Computed values

Calculations on a neutral In vacancy (site 3 of 4) in In4Ga2Se5S [P3m1] (36-atom cell) with r2SCAN+D3(BJ) yield a mean outward NN displacement Δr around the defect of -0.787 angstrom and a largest displacement magnitude among host-lattice atoms of 1.352 angstrom.